Compound	Case	Functional	Remark	Result
(Zn, Ti)-codoped w-GaN with Zn on 16.7% and Ti on 16.7% of cation sites	(0001) thin film, 0% epitaxial strain, one Ga₃₂Zn₈Ti₈N₄₈ SQS supercell, lowest unconstrained path found for ferroelectric switching of 48 f.u.	DFT-LDA	not checked against measurements	energy barrier for polarization reversal 98.3 meV per formula unit
(Ca, Zr)-codoped w-GaN with Ca on 16.7% and Zr on 16.7% of cation sites	film orientation (0001), biaxial strain -2%, one Ga₃₂Ca₈Zr₈N₄₈ SQS, switching path: uniform, via layered hexagonal	DFT-LDA	not checked against measurements	energy barrier for polarization reversal 400.5 meV per formula unit; energy offset of the reversed-polarization state from the starting state, without dopant migration -2.9 meV per formula unit; spontaneous polarization P_s (half the switched charge along c) 125.6 μC/cm²
polar orthorhombic (Pca21) ZrO2 with Nd on 6.25% of the cation sites and compensating vacancies on 1.56% of the O sites	(001) film at -2% biaxial strain, one quasi-random Zr30Nd2O63 cell, lowest unconstrained path found for polarization reversal in 32 formula units	DFT (PBEsol)	not checked against measurements	energy barrier for polarization reversal 29.7 meV per formula unit
polar Pca2₁ ZrO₂ with cation-site fractions of 3.12% Ba and 6.25% Nb	stress-free, single Zr₂₉Nb₂BaO₆₄ special quasirandom structure, collective polarization reversal through the nonpolar tetragonal intermediate	HSE06 on r2SCAN+rVV10 geometries	not checked against measurements	energy barrier for polarization reversal 33.3 meV per formula unit
polar Pca2₁ HfO₂ with cation-site fractions of 3.12% Sr and 3.12% Mo	zero external stress, single Hf₃₀SrMoO₆₄ SQS cell, concerted ferroelectric switching by O migration across the cation layers via Pbcm	HSE06 on r2SCAN+rVV10 geometries	not checked against measurements	energy barrier for polarization reversal 183.1 meV per formula unit
polar Pca2₁ ZrO₂ with cation-site fractions of 3.12% Zn and 3.12% W	σ = 0, Zr₃₀ZnWO₆₄ SQS (one configuration), lowest path found for P reversal of 32 f.u., no constraint on the path	r2SCAN+rVV10	not checked against measurements	energy barrier for polarization reversal 18.5 meV per formula unit
vacancy-compensated Al-doped Pca2₁ ZrO₂, Al on 12.5% of cation sites and vacancies on 3.12% of O sites	(111) thin film, +2% epitaxial strain, one Zr₂₈Al₄O₆₂ SQS supercell, lowest unconstrained path found for ferroelectric switching of 32 f.u.	HSE06 on r2SCAN+rVV10 geometries	not checked against measurements; the polar phase is strongly distorted	energy barrier for polarization reversal 70.0 meV per formula unit
polar orthorhombic (Pca21) ZrO2 with Al on 6.25% of the cation sites and W on 3.12% of the cation sites	stress-free, one quasi-random Zr29Al2WO64 cell, uniform polarization reversal with oxygen crossing the cation planes, through Pbcm	HSE06 on r2SCAN+rVV10 geometries	not checked against measurements	energy barrier for polarization reversal 173.1 meV per formula unit
polar Pca2₁ Hf₀.₅Zr₀.₅O₂ with cation-site fractions of 6.25% Y and 6.25% P	σ = 0, Hf₁₄Zr₁₄Y₂P₂O₆₄ SQS (one configuration), lowest path found for P reversal of 32 f.u., no constraint on the path	r2SCAN+rVV10	not checked against measurements; may be too low	energy barrier for polarization reversal 105.4 meV per formula unit
wurtzite AlN doped with O (6.25% of anion sites), charge-compensated by cation vacancies (2.08% of cation sites)	(0001) film at -3% biaxial strain, Al47N45O3 cell, uniform polarization reversal through the layered hexagonal structure	r2SCAN+rVV10	not checked against measurements	energy barrier for polarization reversal 656.0 meV per formula unit; energy offset of the reversed-polarization state from the starting state, without dopant migration 0.0 meV per formula unit
polar orthorhombic (Pca21) HfO2 with Ba on 6.25% of the cation sites and compensating vacancies on 3.12% of the O sites	(001) film at +2% biaxial strain, one quasi-random Hf30Ba2O62 cell, uniform polarization reversal with oxygen crossing the cation planes, through Pbcm	DFT-LDA	not checked against measurements	energy barrier for polarization reversal 135.3 meV per formula unit; energy offset of the reversed-polarization state from the starting state, without dopant migration 0.0 meV per formula unit; spontaneous polarization P_s (half the switched charge along c) 63.2 μC/cm²
vacancy-compensated La-doped Pca2₁ ZrO₂, La on 6.25% of cation sites and vacancies on 1.56% of O sites	(001) film, -1% biaxial strain, Zr₃₀La₂O₆₃ SQS cell, homogeneous polarization switching via Pbcm with O crossing the cation planes	r2SCAN meta-GGA	not checked against measurements	energy barrier for polarization reversal 131.2 meV per formula unit; energy offset of the reversed-polarization state from the starting state, without dopant migration 5.0 meV per formula unit; spontaneous polarization P_s (half the switched charge along c) 65.7 μC/cm²
vacancy-compensated Y-doped Pca2₁ HfO₂, Y on 6.25% of cation sites and vacancies on 1.56% of O sites	(111) film, +3% biaxial strain, Hf₃₀Y₂O₆₃ SQS cell, homogeneous polarization switching via Pbcm with O crossing the cation planes	HSE06 on r2SCAN+rVV10 geometries	not checked against measurements	energy barrier for polarization reversal 211.6 meV per formula unit
vacancy-compensated Sr-doped Pca2₁ ZrO₂, Sr on 6.25% of cation sites and vacancies on 3.12% of O sites	(111) thin film, 0% epitaxial strain, one Zr₃₀Sr₂O₆₂ SQS supercell, lowest unconstrained path found for ferroelectric switching of 32 f.u.	DFT-LDA	not checked against measurements	energy barrier for polarization reversal 24.5 meV per formula unit
wurtzite-type GaN with gadolinium substituted on 33.3% of the cation sites	film orientation (0001), biaxial strain -1%, one Ga₃₂Gd₁₆N₄₈ SQS, switching path: uniform, via layered hexagonal	r2SCAN+rVV10	not checked against measurements	energy barrier for polarization reversal 389.2 meV per formula unit; energy offset of the reversed-polarization state from the starting state, without dopant migration 1.9 meV per formula unit
wurtzite ZnO with Li on 25% of the cation sites and In on 25% of the cation sites	stress-free, one quasi-random Zn24Li12In12O48 cell, uniform polarization reversal through the layered hexagonal structure	r2SCAN meta-GGA	not checked against measurements	energy barrier for polarization reversal 44.9 meV per formula unit; energy offset of the reversed-polarization state from the starting state, without dopant migration 2.7 meV per formula unit; spontaneous polarization P_s (half the switched charge along c) 69.4 μC/cm²
(Mg, Ge)-codoped w-AlN with Mg on 12.5% and Ge on 12.5% of cation sites	zero stress, single Al₃₆Mg₆Ge₆N₄₈ SQS, homogeneous polarization switching via the nonpolar h-BN-like phase	DFT-LDA	not checked against measurements	energy barrier for polarization reversal 201.6 meV per formula unit; energy offset of the reversed-polarization state from the starting state, without dopant migration -3.5 meV per formula unit; spontaneous polarization P_s (half the switched charge along c) 134.3 μC/cm²
polar Pca2₁ ZrO₂ with cation-site fractions of 3.12% Ca and 6.25% Nb	stress-free, single Zr₂₉Nb₂CaO₆₄ special quasirandom structure, collective polarization reversal through the nonpolar tetragonal intermediate	r2SCAN meta-GGA	not checked against measurements	energy barrier for polarization reversal 34.2 meV per formula unit; energy offset of the reversed-polarization state from the starting state, without dopant migration -3.3 meV per formula unit; spontaneous polarization P_s (half the switched charge along c) 51.6 μC/cm²
polar orthorhombic (Pca21) Hf0.5Zr0.5O2 with Ga on 12.5% of the cation sites and compensating vacancies on 3.12% of the O sites	(001) film at -2% biaxial strain, one quasi-random Hf14Zr14Ga4O62 cell, uniform polarization reversal with oxygen crossing the cation planes, through Pbcm	DFT (PBEsol)	not checked against measurements; includes an atom's hop to another site	energy barrier for polarization reversal 113.0 meV per formula unit; energy offset of the reversed-polarization state from the starting state, without dopant migration 17.3 meV per formula unit; spontaneous polarization P_s (half the switched charge along c) 74.6 μC/cm²
vacancy-compensated Er-doped Pca2₁ HfO₂, Er on 6.25% of cation sites and vacancies on 1.56% of O sites	(111) thin film, +2% epitaxial strain, one Hf₃₀Er₂O₆₃ SQS supercell, lowest unconstrained path found for ferroelectric switching of 32 f.u.	HSE06 on r2SCAN+rVV10 geometries	not checked against measurements; the saddle is unconfirmed	energy barrier for polarization reversal 26.8 meV per formula unit
wurtzite Al₀.₇₅Sc₀.₂₅N doped with Si (6.25% of cation sites), charge-compensated by cation vacancies (2.08% of cation sites)	film orientation (0001), biaxial strain +2%, one Al₃₂Sc₁₂Si₃N₄₈ SQS, switching path: uniform, via layered hexagonal	DFT-LDA	not checked against measurements	energy barrier for polarization reversal 127.9 meV per formula unit; energy offset of the reversed-polarization state from the starting state, without dopant migration 0.0 meV per formula unit; spontaneous polarization P_s (half the switched charge along c) 103.0 μC/cm²
wurtzite GaN with Mg on 8.33% of the cation sites and Hf on 8.33% of the cation sites	(0001) film at -2% biaxial strain, one quasi-random Ga40Mg4Hf4N48 cell, uniform polarization reversal through the layered hexagonal structure	r2SCAN+rVV10	not checked against measurements	energy barrier for polarization reversal 551.0 meV per formula unit; energy offset of the reversed-polarization state from the starting state, without dopant migration 4.0 meV per formula unit; spontaneous polarization P_s (half the switched charge along c) 135.8 μC/cm²
polar Pca2₁ ZrO₂ with cation-site fractions of 6.25% La and 6.25% Ta	(001) thin film, -2% epitaxial strain, one Zr₂₈La₂Ta₂O₆₄ SQS supercell, lowest unconstrained path found for ferroelectric switching of 32 f.u.	HSE06 on r2SCAN+rVV10 geometries	not checked against measurements	energy barrier for polarization reversal 17.2 meV per formula unit
wurtzite-type ZnO with beryllium substituted on 25% of the cation sites	(0001) thin film, 0% epitaxial strain, one Zn₃₆Be₁₂O₄₈ SQS supercell, lowest unconstrained path found for ferroelectric switching of 48 f.u.	r2SCAN+rVV10	not checked against measurements	energy barrier for polarization reversal 52.4 meV per formula unit